First-principles data

GGA-PBEsol run on Ni at the (20-21)[1-210] symmetric tilt grain boundary in hcp Ru, solute coverage of 1.39 nm⁻² (remark: the same calculation in r2SCAN missed its lab check) finished: minimum segregation energy over all sites, relative to the most stable bulk Ru site (negative if bound) = -0.43 eV
r2SCAN meta-GGA run on zirconium disilicide (ZrSi2) (Cmcm), S interstitial, kick-out configuration with S on the Si site, in equilibrium with 1 bar S2, provided no compound precipitates (remark: not checked against measurements) finished: log10 of the equilibrium concentration of dissolved S in atoms per host atom at 100 °C = -39.6, log10 of the equilibrium concentration of dissolved S in atoms per host atom at 400 °C = -23.9, log10 of the equilibrium concentration of dissolved S in atoms per host atom at 800 °C = -16.6
r²SCAN-D4//ωB97X-D3(BJ) run on gas-phase protonolysis Ta(N(CH3)2)5 + HCOOH → Ta(N(CH3)2)4(HCOO) + HN(CH3)2 (remark: the same calculation in ωB97M-V missed its lab check on transition metals' reaction enthalpies) finished: ΔH of reaction at 298 K = -103.9 kJ/mol
r2SCAN meta-GGA run on amorphous In-Zn oxide (In:Zn = 1:2), Zn atom (neighbours O at 1.87, 1.95 and 2.14 Å; H at 1.57 Å; nearest metal Zn at 2.82 Å; 1.57 Å from the defect) at interstitial H (charge -1; as H on metal; nearest metals Zn at 1.6 Å, In at 1.9 Å, Zn at 2.1 Å, Zn at 2.6 Å and Zn at 3.2 Å) (remark: not checked against measurements; a learned potential made the glass; usually not the lowest form at this charge; without the cell's charged background, about 0.2 eV higher per unit of positive charge; with the core hole its sign may differ) finished: initial-state Zn 1s binding energy relative to the average for zinc in the defect-free film = 0.34 eV, change in the atom's initial-state Zn 1s binding energy on introducing the defect = 0.15 eV
r2SCAN meta-GGA run on ZrO2:(Ba,Ta) in the polar Pca2₁ phase, on 6.25% and 12.5% of cation sites respectively, cell and ions relaxed to zero stress, single Zr26Ta4Ba2O64 SQS cell, single-domain state, 1 along the long axis, 3 along P measured from the fluorite phase (remark: not checked against measurements) finished: C11 = 247 GPa, C22 = 319 GPa, C33 = 306 GPa, C23 = 100 GPa, C13 = 64 GPa, C12 = 91 GPa
HSE06 hybrid DFT run on Al2O3 layer on the (0001) surface of Al0.25Ga0.75N, Al atom (bonded to 3 N at 1.87 to 1.89 Å and 1 S at 2.24 Å; bonded to the added S; 1.7 Å into the Al0.25Ga0.75N from the interface at the N face (000-1) of Al0.25Ga0.75N) at an N dangling bond (backed by two Ga and one Al) with S in place of the N (charge 0; 0.6 Å into the Al0.25Ga0.75N from the interface at the N face (000-1) of Al0.25Ga0.75N) in a stack (remark: one small model of the interface; the glass has partly ordered) finished: aluminum partial atomic charge (IAO scheme, ground state) = 0.97 e
RPBE at r²SCAN's lattice run on monoclinic ZrO2 (P21/c), Sc on Zr's site next to Si on Zr's site, charge -1, C1 symmetry, local vibrational mode: the 3rd highest of 3, mainly a stretch of O-Si (remark: its lab check passed, but had no case like this) finished: harmonic wavenumber = 824 cm-1
rev-vdW-DF2 run on reaction Ni(tmeda)Cl2* → Ni(CH3N(CH3)CH2CHN(CH3)CH3)Cl2* + H* on Al/Ni-terminated NiAl(110) precovered with 21.9 Ni per nm², 1.64 nm² cell, tmeda: tetramethylethylenediamine (remark: this method missed its lab check on clean surfaces' barriers; the program warned about an electronic state; an adsorbed state may be short-lived; the barrier may be too low, as DFT didn't follow the whole path) finished: activation energy (E_a) relative to the adsorbed reactant state = 1.24 eV
GGA-PBEsol run on perovskite BaZrO3 with 2 Sc substituting for Zr and 1 O vacancy per 8 formula units, lowest-energy arrangement found, fully relaxed cell, space group Amm2, pseudocubic a ≤ b ≤ c (remark: the same calculation in r2SCAN+rVV10 missed its lab check; functionals disagree on whether it's polar; its symmetry isn't settled) finished: frequency of the soft mode polarized along a = 116 cm-1, polar soft-mode frequency ω_SM along b = 116 cm-1, soft-mode frequency along the c axis = 97 cm-1, fraction of the a-axis ionic permittivity due to the soft mode = 0.16, soft-mode fraction of the ionic dielectric constant along b = 0.16, soft-mode fraction of the ionic dielectric tensor component ε_ion,cc = 0.32
r²SCAN+rVV10//rev-vdW-DF2 run on reaction PtCl2(CO)2* → PtCl2(CO)* + CO* on Si-terminated PtSi(011) (axes b < a < c) precovered with 17.7 Pt per nm², 1.58 nm² surface supercell (remark: the same calculation in rev-vdW-DF2 missed its lab check on clean surfaces' barriers; the surface itself rearranges; an adsorbed state may be short-lived) finished: activation energy (E_a) relative to the adsorbed reactant state = 0.00 eV
r²SCAN on HSE06 geometries run on rutile tin dioxide (P42/mnm), Al-N pair (Al_Sn–N_O), charge -1, spin 1/2, about C2v symmetry, nucleus: O with 1 Al at 1.97 Å and 2 Sn at 2.04 to 2.05 Å, 2.79 Å from the atom with the most spin, mean of 4 alike (remark: in a test radical the isotropic part was over 25% off the all-electron value) finished: Fermi contact hyperfine coupling a_iso of ¹⁷O = -3.29 MHz, electron–nuclear dipolar coupling constant T for ¹⁷O (A∥ = A_iso + 2T) = -2.65 MHz
binary-encounter-Bethe (BEB) theory on Hartree-Fock orbitals with an ωB97M-V threshold run on gaseous CoH(CO), name: carbonylhydridocobalt (remark: not checked against measurements) finished: k_ion (Maxwellian electrons, k_BT = 2 eV) = 2.6e-16 m³/s
r²SCAN on r²SCAN+rVV10 geometries run on Si in place of Hf at the 180° domain wall on (010) in polar orthorhombic (Pca21) HfO2, with the tetragonal pattern reversed and the polar layers in register, which is locally Pbca, at -2% biaxial strain across the polar axis, charge 0, defect at (0, 0, 0) of the non-polar parent's cell, one defect per 52 Å² of wall, wall moving with oxygen crossing the cation plane (remark: not checked against measurements) finished: domain-wall propagation barrier in the absence of the defect, at equal wall area = 0.758 eV
HSE06 hybrid DFT run on carbon (C) (Fd-3m), Mg-Sn pair (Mg_C–Sn_C), charge -1, spin 1/2, about C1 symmetry, nucleus: Sn with 6 C at 1.99 to 2.31 Å and 1 Mg at 2.30 Å, part of the defect, 3.47 Å from the atom with the most spin (remark: the isotropic part lacks core polarization) finished: ¹¹⁹Sn isotropic hyperfine parameter = -68.5 MHz, anisotropic ¹¹⁹Sn hyperfine coupling constant b (A∥ = a + 2b) = -7.56 MHz
r2SCAN meta-GGA run on Sn impurity in a Σ13 [-111](431) symmetric tilt boundary of BCC Mo, solute coverage of 0.99 nm⁻² (remark: this method missed its lab check) finished: minimum segregation energy over all sites, relative to the most stable bulk Mo site (negative if bound) = -0.74 eV
PBEsol ΔSCF on r²SCAN geometries run on alpha-quartz silica (P3221), B-Cu pair (B_Si–Cu_i), charge 0, atom: B with 4 O at 1.42 to 1.54 Å, part of the defect (remark: such values missed their lab check, which had only other elements) finished: B 1s BE shift referenced to the boron-on-silicon defect with charge -1 = 1.32 eV